[r2SCAN meta-GGA] PbB₂SnO₆ [R3̄, No. 148], +2% uniaxial strain along [0001]: mean transverse strain = -0.500 %
[r2SCAN meta-GGA] SrCoO₆Br [P312, No. 149], -1% uniaxial strain along [0001]: mean transverse strain = 0.163 %
[r2SCAN meta-GGA] CrRh2Sn [I4/mmm], -2% uniaxial strain along [110]: mean transverse strain = 0.531 %
[GGA-PBEsol] SrMg2As2 [P-3m1], +1.5% uniaxial strain along [0001]: mean transverse strain = -0.286 %
[r2SCAN meta-GGA] Y2FeZnC [P4/mmm], +3.6% uniaxial strain along [110]: mean transverse strain = -1.032 %
[r2SCAN meta-GGA] CsK4CuO2Se [P4/mmm], +1.5% uniaxial strain along [001]: mean transverse strain = -0.380 %
[HSE06 hybrid DFT] MgCdSTe [P3m1, No. 156], +1% uniaxial strain along [0001]: mean transverse strain = -0.303 %
[r2SCAN meta-GGA] Ga2AlN3 [I-4m2], -1.6% uniaxial strain along [110]: mean transverse strain = 0.573 %